Simulation summary

* Sc6Ga2BAl3N12 (P31m): PBEsol E_f -1.32 eV atom⁻¹
* Zr₂CoNiSi₄ (No. 6): LDA (remark: doubtful: it includes the strain energy of another functional's geometry) E_f -0.62 eV atom⁻¹